With r2SCAN, we obtain for the (011) surface of TaSi in Immm (ending in Si over Ta) a workfunction of 4.62 eV.
Calculations on Si on Al's site in CuHg2AlS4 in I-4 (in the growth that favours it most) with r2SCAN with HSE06 band edges yield an E_form at the VBM (q = +1) of -0.72 eV and an E_form at the VBM (q = 0) of 0.61 eV.
Calculations on the (001) surface of LaAuSe2 in Pbcm (ending in half a plane of AuSe over LaSe) with r2SCAN+rVV10 yield a surface energy σ of 0.77 J/m^2.
Calculations on the (101̄0) facet of SrPtSbO₆ in P312 (terminated by a half-occupied layer of SrO₂ over Sb) with r2SCAN yield a workfunction of 5.60 eV.
With HSE06, we obtain for Y incorporated on the Ti sublattice adjacent to N incorporated on the O sublattice in anatase (TiO₂) a binding energy (Fermi energy at the conduction band edge, > 0 is attractive) of -0.43 eV and a binding energy (neutral defects, > 0 is attractive) of 1.50 eV.
With HSE06, we obtain for N incorporated on the O sublattice in ZnO a ZPL energy for hole capture by the -1 charge state of 1.38 eV, a lattice relaxation energy for hole capture by the -1 charge state of 0.62 eV, a mean phonon energy of the q → q + 1 hole-capture transition with q = -1 of 53 meV, a S (Huang–Rhys, lower bound) for h⁺ capture at q = -1 of 11.8, a classical nonradiative hole-trapping barrier (defect charge -1 before capture) of 0.23 eV and a PL band maximum ħω_max for radiative capture of a VBM hole in charge state -1 of 0.76 eV.
Calculations on the (001) facet of Cu₂ZnSnS₄ in I4̄2m (terminated by a half-occupied layer of Cu over 2 S, from the bulk band edges) with r2SCAN yield a CBM depth below vacuum of 4.52 eV.
With HSE06, we obtain for a Zr-site vacancy in CuInZrSe₃ in Cmcm a (0/-) defect level above the top of the valence band of 0.00 eV, a (0/-) defect level below the bottom of the conduction band of 0.79 eV, a (-/2-) defect level above the top of the valence band of 0.00 eV, a (-/2-) defect level below the bottom of the conduction band of 0.79 eV, a (2-/3-) defect level above the top of the valence band of 0.00 eV and a (2-/3-) defect level below the bottom of the conduction band of 0.79 eV.
Calculations on the (100) surface of V8Ru in I4/mmm (ending in 3 V over V2Ru) with r2SCAN yield an isotropic surface stress f (tensile positive) of 2.5 N/m.
Calculations on an O-site vacancy adjacent to Ta incorporated on the Sn sublattice in rutile SnO₂ in P4₂/mnm with HSE06 yield a spin magnetic moment in the +3 charge state of 0 μ_B and a spin magnetic moment in the +1 charge state of 0 μ_B.
Calculations on antisite Hg on the Cu sublattice in wurtzite-stannite Cu₂HgSiSe₄ with r2SCAN with HSE06 band edges yield a (+/0) defect level above the top of the valence band of 1.04 eV and a (+/0) defect level below the bottom of the conduction band of 0.01 eV.
Calculations on a neutral Ca-site vacancy in CaNi₄Sn₂ in I4/mcm (Ca-rich growth conditions) with r2SCAN yield an E_form of 2.92 eV.
Calculations on the (010) facet of FeUSe₃ in Cmcm (terminated by a half-occupied layer of Fe over Se) with r2SCAN yield an atom-projected moment m of the Fe atoms closest to the surface of 3.05 μ_B and an atom-projected moment m of the U atoms closest to the surface of 1.94 μ_B.
Calculations on the (100) facet of S-phase MgCuAl₂ (terminated by MgCuAl₂ over MgCuAl₂) with r2SCAN yield a workfunction of 4.37 eV.
Calculations on Zr incorporated on the La sublattice adjacent to Sr incorporated on the La sublattice in hexagonal La₂O₃ with r2SCAN (remark: the host may rearrange around Sr_La–Zr_La(-1)) yield a (0/-) defect level above the top of the valence band of 4.13 eV and a (-/2-) defect level above the top of the valence band of 4.16 eV.
With HSE06, we obtain for the (201) facet of stibnite Sb₂S₃ (terminated by 2 Sb over 2 S, 2 S, S (out of SbS), Sb (out of SbS), Sb, a half-occupied layer of S and 2 S, from the bulk band edges) an ionization potential (IP) of 5.96 eV.
With r2SCAN, we obtain for the (112) facet of La₂Pd₄InSn₃ in P4̄m2 (terminated by PdSn over La₂Pd₂InSn) a workfunction of 3.89 eV.
With r2SCAN, we obtain for the (001) facet of LaRhP in I4₁md (terminated by Rh over P) a workfunction of 4.41 eV.
With r2SCAN, we obtain for the (112̄0) facet of AlGeO₃ in P3̄1m (terminated by 2 O over O) an outward displacement of the outermost O atoms relative to the slab centre of 0.04 angstrom.
With HSE06, we obtain for the (111) facet of ScCrF₆ in Fm3̄m (terminated by a half-occupied layer of Cr over 3 F, from the bulk band edges) an ionization potential (IP) of 10.09 eV.
Calculations on the (001) facet of BaAuScTe₃ in P2₁/m (terminated by Te over Te and Sc, from the bulk band edges) with r2SCAN+rVV10 yield a CBM depth below vacuum of 4.48 eV.
Calculations on a Ca-site vacancy in triclinic CaGe₂O₅ with HSE06 yield a (2+/+) defect level above the top of the valence band of 0.44 eV, a (2+/+) defect level below the bottom of the conduction band of 4.18 eV, a (-/2-) defect level above the top of the valence band of 1.61 eV and a (-/2-) defect level below the bottom of the conduction band of 3.01 eV.
With r2SCAN, we obtain for a random alloy of Y₂.₁₆₇In₃.₈₃₃WO₁₂ in R3̄ an enthalpy of mixing of 11.7 meV/atom, an Ω (regular solution model) of 0.160 eV per shared site, a volumetric mass density of 6.88 g/cm^3 and a relative volume of mixing ΔV_mix/V_Vegard of 0.6 %.
Calculations on the (110) facet of In₂TeS₂ in I4₁md (terminated by In over a half-occupied layer of S and Te) with r2SCAN+rVV10 yield a surface energy σ of 0.60 J/m^2.